{"compound": "Co5Al4Si", "space_group": "P4/mmm", "method": "AM05", "formation energy [eV/atom]": -0.64}
{"compound": "tetragonal La3AlO", "space_group": "P4/mmm, No. 123", "method": "r²SCAN", "formation energy [eV/atom]": -1.33}
{"compound": "CrNi5", "space_group": "P4/mmm", "method": "r²SCAN+rVV10", "remark": "doubtful: it includes the strain energy of another functional's geometry", "formation energy [eV/atom]": 0.08}
{"compound": "Ca2AuZn3", "space_group": "Cm", "method": "r²SCAN", "formation energy [eV/atom]": -0.48}
{"compound": "Ga2Al3P5", "space_group": "R3m", "method": "rev-vdW-DF2", "remark": "doubtful: it includes the strain energy of another functional's geometry", "formation energy [eV/atom]": -0.56}
{"compound": "trigonal Li2ZrP2", "space_group": "P-3m1, No. 164", "method": "HSE", "formation energy [eV/atom]": -1.07}
{"compound": "rhombohedral PdNiF6", "space_group": "R-3, No. 148", "method": "GGA-PBEsol", "formation energy [eV/atom]": -1.46}
{"compound": "trigonal Ga3AlP2As2", "space_group": "P3m1, No. 156", "method": "PBEsol+D3(BJ)", "remark": "doubtful: it includes the strain energy of another functional's geometry", "formation energy [eV/atom]": -0.33}
{"compound": "rhombohedral BiTlF6", "space_group": "R-3, No. 148", "method": "r²SCAN", "remark": "doubtful: it relaxed to a cell whose proportions differ from the given one's by over 8%", "formation energy [eV/atom]": -2.24}
{"compound": "monoclinic Y4HfZrZn6", "space_group": "C2/m, No. 12", "method": "SevenNet-l3i5 (machine-learned potential)", "formation energy [eV/atom]": -0.30}
{"compound": "tetragonal HfAsN", "space_group": "P4/nmm, No. 129", "method": "GGA-PBEsol", "formation energy [eV/atom]": -1.15}
{"compound": "monoclinic ordered ZrSi0.25Ge1.75", "space_group": "Cm, No. 8", "method": "GGA-PBEsol", "formation energy [eV/atom]": -0.70}
{"compound": "tetragonal RbScF2BrCl", "space_group": "I4/mmm, No. 139", "method": "r²SCAN+D3(BJ)", "formation energy [eV/atom]": -3.18}
{"compound": "monoclinic CuPt2Si", "space_group": "C2/m, No. 12", "method": "LDA", "remark": "doubtful: it includes the strain energy of another functional's geometry", "formation energy [eV/atom]": -0.45}
{"compound": "tetragonal HfVSi", "space_group": "P4/nmm, No. 129", "method": "OFR2", "formation energy [eV/atom]": -0.74}
{"compound": "Y4Al3GaO12", "space_group": "P-1", "method": "OFR2", "formation energy [eV/atom]": -3.30}